{"formula": "β-Si3N4(0001) surface with 6.0 NH2 and 6.0 NH groups per nm²", "case": "surface N atom (bonded to 2 Si, and to Hf of the adsorbate; 1.4 Å below the adsorbate-free surface's top heavy atom) beside the adsorbed product of the step Hf-N-H* + WF6 → Hf-N-WF5* + HF (earlier: HfCl4 binds at N-H and loses Cl as HCl, then NH3 replaces the grafted group's Cl with NH2, releasing HCl (three times)), coverage 0.67 per nm²", "xc": "r2SCAN ΔSCF on r2SCAN+rVV10 geometries", "remark": "its lab check passed, but had no case like this; the product may have lower forms", "core-level N 1s binding energy (from the vacuum level of the adsorbate-free surface, calibrated to one measured line) [eV]": 399.99, "core-level N 1s binding-energy shift (relative to the substrate's own line) [eV]": -0.43, "initial-state part of the N 1s shift (relative to the substrate's own line) [eV]": -0.22, "final-state (screening) part of the N 1s shift (relative to the substrate's own line) [eV]": -0.21}
{"formula": "dehydrated a-SiO2 (strained, exposed Si sites, 1.4 free OH nm⁻²)", "case": "N atom (bonded to 2 C and Hf; one of 2 alike) of intact adsorbed Hf(NEtMe)4, coverage 0.69 per nm²", "xc": "r2SCAN ΔSCF on r2SCAN+rVV10 geometries", "remark": "its lab check passed, but had no case like this; one small patch, and a learned potential made the glass; the surface is metastable, as it has a lower form; at best metastable, as a reacted form is lower", "core-level N 1s binding energy (from the vacuum level of the adsorbate-free surface, calibrated to one measured line) [eV]": 403.06}